According to MS-PBEl, a neutral Sn-on-Rh antisite in BaRhIrSn2 in P4/nmm (30-atom cell) has a density of states within about 0.4 eV of the Fermi level of 0.628 states/eV per atom. At the PBEsol level, ZrCoSi2 in Immm (remark: doubtful: it relaxed to a cell whose proportions differ from the given one's by over 8%) shows a density of states within about 0.4 eV of the Fermi level of 0.380 states/eV per atom. At the HSE06 level, Pb_Mg (12-fold site) in Mg2Ge in P4/nmm (1-in-16 replacement) shows a density of states within about 0.4 eV of the Fermi level of 0.211 states/eV per atom. According to BLYP, WGe2 in I4/mmm has a density of states within about 0.4 eV of the Fermi level of 0.268 states/eV per atom. According to HSE06, Pt_Pd (site 2 of 3) in La2Pd4AuSb3 in C222 (1-in-12 replacement) has a density of states within about 0.4 eV of the Fermi level of 0.319 states/eV per atom. According to r2SCAN+SOC, Rh4Sn3Sb in Pm has a density of states within about 0.4 eV of the Fermi level of 0.412 states/eV per atom. According to HSE06, PbO2 in Pnma (remark: doubtful: the average over energy may be far from the value at the Fermi level itself, and can even change the other way) has a density of states within about 0.4 eV of the Fermi level of 0.161 states/eV per atom. At the r²SCAN level, a neutral La vacancy (site 1 of 3) in La7Ir3 in P63mc (40-atom cell) shows a density of states within about 0.4 eV of the Fermi level of 1.018 states/eV per atom. At the r²SCAN level, SrInAlGe2 in P3m1 shows a density of states within about 0.4 eV of the Fermi level of 0.103 states/eV per atom. At the MS-PBEl level, HfGa2-type TiAl2 shows a density of states within about 0.4 eV of the Fermi level of 0.430 states/eV per atom. At the PBEsol level, TaMoAs4 in P2/m shows a density of states within about 0.4 eV of the Fermi level of 0.348 states/eV per atom, a shear modulus (Hill average) of 92.46 GPa, a Young's modulus (Hill average) of 230.2 GPa, a highest zone-centre vibration of the computed cell of 292.1 cm⁻¹, a Poisson's ratio (Hill average) of 0.245 and a longitudinal speed of sound in a polycrystal of 5.414 km/s. At the HSE06 level, Hf_Sc^{0} in Sc2HfB6 in P6/mmm (simulation box of 27 atoms) shows a density of states within about 0.4 eV of the Fermi level of 0.188 states/eV per atom. According to HSE06, Vac_Rh^{0} (next to 10 Pt and 2 Rh) in Rh3Pt5 in I4/mmm (simulation box of 32 atoms) has a density of states within about 0.4 eV of the Fermi level of 1.153 states/eV per atom. At the PBEsol level, Cr_W in MnWN2 in P6_3/mmc (1-in-8 replacement) shows a density of states within about 0.4 eV of the Fermi level of 0.452 states/eV per atom, a spin polarisation near the Fermi level of -4.92 % and a largest spin moment on one atom of 2.195 μB. According to LDA, Ni_Co in Mo3Co in Pm-3n (1-in-8 replacement) has a density of states within about 0.4 eV of the Fermi level of 1.223 states/eV per atom, a spin polarisation near the Fermi level of -8.05 %, a net spin moment of the cell of 5.718 μB and a largest spin moment on one atom of 0.605 μB. According to PBEsol, CoPt5 in Amm2 has a density of states within about 0.4 eV of the Fermi level of 1.384 states/eV per atom, a spin polarisation near the Fermi level of -32.62 % and a largest spin moment on one atom of 2.135 μB. At the SG4 level, Ga_Zn in YSc2Zn in P4/mmm (1-in-8 replacement) shows a density of states within about 0.4 eV of the Fermi level of 1.271 states/eV per atom. At the vdW-DF-cx level, Sb_S (site 1 of 3) in Ta4MoS3Se7 in Cm (1-in-9 replacement) shows a density of states within about 0.4 eV of the Fermi level of 0.550 states/eV per atom. At the GAM level, MgCu3Zn9 in P-1 shows a density of states within about 0.4 eV of the Fermi level of 0.273 states/eV per atom. According to r²SCAN, Ba2Ag2Al2Ga3Sn in C2 has a density of states within about 0.4 eV of the Fermi level of 0.366 states/eV per atom and an energy of mixing from BaAgAlGa2 and BaAgAlSn2 in the Imm2 structure of -14.80 meV/atom. At the PBEsol level, Sc_Ta in A15 Ta3Au (dopant: Sc, 8.33%) shows a density of states within about 0.4 eV of the Fermi level of 0.973 states/eV per atom. According to r²SCAN, B_i^{0} in ZrCrB in P4/nmm (simulation box of 24 atoms) has a density of states within about 0.4 eV of the Fermi level of 0.456 states/eV per atom. According to HSE06, Vac_Au^{0} in LaPdAuSn2 in P4/nmm (simulation box of 30 atoms) has a density of states within about 0.4 eV of the Fermi level of 0.372 states/eV per atom. According to PBEsol, ordered TiNiCuIn0.5Al0.5 in P-4m2 has a density of states within about 0.4 eV of the Fermi level of 0.518 states/eV per atom.